Computed values

InGaZnO4 (R3m) with W on 11.1% of the Ga sites (1.4×10²¹ cm⁻³) (crystal with Ga and Zn in separate layers, periodic array of neutral dopants, at the undoped r2SCAN lattice, site symmetry m, no spin-orbit coupling) was studied in TASK on r2SCAN geometries (remark: not checked against measurements; another form is close in energy, and other methods may prefer it), where its fraction of the conduction band edge state on tungsten equals 1.2 % and its spin splitting at the bottom of the conduction band (E_minority − E_majority) equals 0.056 eV.